DFT results

| Compound | Case | Method | Remark | Initial-state ΔBE(Zn 1s) vs. the Zn mean in the defect-free film [eV] | Zn 1s binding energy shift in the initial-state approximation, relative to the same atom without the defect [eV] |
|---|---|---|---|---|---|
| amorphous InGaZnO4 of low density (5.53 g/cm³) | Zn atom (bonded to 4 O; 3.72 Å from the defect) at interstitial H (charge -1; as H on metal; nearest metals Zn at 1.6 Å, Zn at 1.7 Å, In at 2.3 Å, Ga at 3.3 Å and Zn at 3.5 Å) | DFT (r2SCAN) | not checked against measurements; a learned potential made the glass; usually not the lowest form at this charge; without the cell's charged background, about 0.2 eV higher per unit of positive charge; with the core hole its sign may differ | 0.09 | -0.35 |